Calculated properties

Fm-3m Rh(111) on P63mc BeO(0001)A; r2SCAN+rVV10 (remark: this method failed a lab check: work of separation); work of separation (WoS) 1.39 J m⁻²
Zn<sub>0.25</sub>Cd<sub>0.75</sub>Se/Zn<sub>0.625</sub>Mg<sub>0.375</sub>Se<sub>0.375</sub>Te<sub>0.625</sub> heterojunction on a (001) Zn<sub>0.25</sub>Cd<sub>0.75</sub>Se substrate; HSE06 with spin–orbit coupling; CBM of Zn<sub>0.625</sub>Mg<sub>0.375</sub>Se<sub>0.375</sub>Te<sub>0.625</sub> relative to Zn<sub>0.25</sub>Cd<sub>0.75</sub>Se 1.03 eV; VBM of Zn<sub>0.25</sub>Cd<sub>0.75</sub>Se relative to Zn<sub>0.625</sub>Mg<sub>0.375</sub>Se<sub>0.375</sub>Te<sub>0.625</sub> -0.422 eV; calculated energy gap of Zn<sub>0.25</sub>Cd<sub>0.75</sub>Se 1.54 eV; calculated energy gap of Zn<sub>0.625</sub>Mg<sub>0.375</sub>Se<sub>0.375</sub>Te<sub>0.625</sub> 2.14 eV